First-principles data

## clean Mo(110), surface Mo atom (bonded to 10 Mo, and to C of the adsorbate; level with the adsorbate-free surface's top heavy atom; one of 2 alike) beside the adsorbed product of the step GaMe3 → GaMe2* + Me*, areal coverage of 0.89 per square nanometer
RPBE ΔSCF on r2SCAN+rVV10 geometries results
remark: its lab check passed, but had no case like this; the product may have lower forms
Mo 3d5/2 core-level binding energy (CLBE, Fermi-level reference, aligned to one measured peak): 227.74 eV
E$_{B}$(Mo 3d5/2) − E$_{B}$(substrate Mo 3d5/2): -0.16 eV